DFT results

Crystal	Symmetry	System	Theory	Remark	Result
4H-carborundum	-	C interstitial complexed with P substituting for C, h configuration on the C sublattice, M(q = 0) = 1 μ_B, M(q = -1) = 0 μ_B	HSE06	-	(0/-) thermodynamic transition level above the valence band edge 2.31 eV; (0/-) thermodynamic transition level below the conduction band edge 0.83 eV
MgF$_{2}$(110)	-	ligand transfer F* + Si(CH3)3(NMe2) → NMe2* + SiF(CH3)3, which hands NMe2 to a top Mg atom (originally bonded to 5 F), cell area 1.58 nm²	ωB97M-V//r²SCAN+rVV10	r2SCAN+rVV10 missed its lab check on barriers	activation energy from the adsorbed state 1.82 eV; energy of the TS referenced to the separated reactants 0.45 eV; energy barrier of the back reaction from the adsorbed products 0.04 eV; overall activation energy with desorption included, taken as the largest climb from any state to a later one 2.73 eV
zinc-blende GaAs	F-43m	B on Ga's site next to a vacancy of Ga, charge -1, spin 1, about Cs symmetry, nucleus: As with 4 Ga at 2.45 to 2.48 Å, 7.9 Å from the atom with the most spin, mean of 2 alike	HSE06	the isotropic part lacks core polarization; in a test radical the isotropic part was over 25% off the all-electron value	A$_{iso}$(⁷⁵As) 8.66 MHz; b(⁷⁵As) (anisotropic hf term, A∥ = a + 2b) 8.12 MHz
Mg-doped antipolar orthorhombic Pbca Hf$_{0.25}$Zr$_{0.75}$O$_{2}$ with 6.25% Mg on the cation sites and 3.12% charge-compensating O vacancies on the O sites	-	zero stress, one Zr$_{23}$Hf$_{7}$Mg$_{2}$O$_{62}$ special quasirandom structure (SQS)	PBEsol	not checked against measurements	ΔE vs. Pca2_1 -9.3 meV per formula unit